First-principles data

| compound | symmetry | system | method | remark | log₁₀(N_vac/N_host) for a trapped He fraction of 0.5 at T = 100 °C | log₁₀(N_vac/N_host) for a trapped He fraction of 0.5 at T = 400 °C | log₁₀(N_vac/N_host) for a trapped He fraction of 0.5 at T = 800 °C |
|---|---|---|---|---|---|---|---|
| titanium trialuminide (TiAl3) | I4/mmm, #139 | bound He–vacancy pair, with the vacancy on the Al site,, energetically most favorable Al site | r2SCAN+rVV10 on rescaled r2SCAN geometries | not checked against measurements | -36.1 | -20.4 | -13.2 |
| cobalt aluminide (CoAl) | Pm-3m, #221 | bound He–vacancy pair, with the vacancy on the Co site, | r2SCAN+rVV10 on rescaled r2SCAN geometries | not checked against measurements; run without spin, though r2SCAN would give the crystal moments | -51.2 | -28.3 | -17.7 |
| zirconium disilicide (ZrSi2) | Cmcm, #63 | bound He–vacancy pair, with the vacancy on the Zr site, | RPBE on rescaled r2SCAN geometries | not checked against measurements | -30.8 | -17.5 | -11.3 |